Bi₂Cs₂O₅ (P1, No. 1) | r²SCAN | shear modulus μ 13 GPa | Young's modulus E 33 GPa
HfScGe₄ (Amm2, No. 38), (001) surface plane | r²SCAN | surface energy per unit area 1.4 J/m^2
orthorhombic ZrCaO₃, (201) surface plane | r²SCAN (remark: may be polar) | surface energy per unit area 1.7 J/m^2
PrHfSbO6 (P312) | HSE06 (remark: without spin-orbit coupling) | HSE06 minimum same-k energy spacing from the lowest conduction band to the next near the conduction band minimum (up to 5 eV) 2.38 eV